Calculated properties

When Ca2Ga6Al [P-3m1, trigonal] is calculated with r²SCAN, the volume is 20 Å³ per atom. When TaNb6Ga [Pm-3, cubic] is calculated with r²SCAN, the volume is 18 Å³ per atom. We ran r²SCAN on CaIn2SnO6 [R3] and found that its volume is 13 Å³ per atom. When Na2NpTiS4 [P2/m, monoclinic] is calculated with r²SCAN, the volume is 21 Å³ per atom. When Nb3Rh2Ir3 [Immm, orthorhombic] is calculated with r²SCAN, the volume is 15 Å³ per atom. We ran r²SCAN on Y4AsP2S [P2/m] and found that its volume is 23 Å³ per atom. We ran r²SCAN on Ba2RhPt [Amm2, orthorhombic] and found that its volume is 31 Å³ per atom. We ran r²SCAN+U on Ba2NiPaO6 [Fm-3m, cubic] and found that its volume is 15 Å³ per atom. When SrPd4BiAs2 [P4/mmm] is calculated with r²SCAN, the volume is 20 Å³ per atom. When AcScZn2Al2 [P-3m1, trigonal] is calculated with r²SCAN, the volume is 22 Å³ per atom. We ran r²SCAN on Ta5Ga2C3 [R-3m, rhombohedral] and found that its volume is 14 Å³ per atom. We ran r²SCAN on RhPd4Zn5 [P4/mmm, tetragonal] and found that its volume is 14 Å³ per atom. We ran r²SCAN+rVV10 on C8H17NO2 [P2_1, monoclinic] and found that its volume is 7 Å³ per atom. When BaIn3Ge2 [C2/m] is calculated with r²SCAN, the volume is 28 Å³ per atom. We ran r²SCAN on Ca2AuZn3Al4 [P-4m2, tetragonal] and found that its volume is 19 Å³ per atom. When ScPd12Sn3 [P4/mmm, tetragonal] is calculated with r²SCAN, the volume is 16 Å³ per atom. When Zr3Ti2Al4 [C2/m, monoclinic] is calculated with r²SCAN, the volume is 19 Å³ per atom. We ran r²SCAN on Pd8Sn2P [C2/m, monoclinic] and found that its volume is 16 Å³ per atom. We ran r²SCAN on Li2UTiS4 [P2/m, monoclinic] and found that its volume is 19 Å³ per atom. When La2CdSi2 [P4/mbm, tetragonal] is calculated with r²SCAN, the volume is 25 Å³ per atom. We ran r²SCAN on (H3O)Zr2(PO4)3 [C2, monoclinic] and found that its volume is 13 Å³ per atom. When CaAg2RhF8 [P2/m, monoclinic] is calculated with r²SCAN, the volume is 14 Å³ per atom. When TaRh2Ir8 [C2/m, monoclinic] is calculated with r²SCAN, the volume is 14 Å³ per atom. When In2HfS3 [P21/m] is calculated with r²SCAN+rVV10, the volume is 24 Å³ per atom.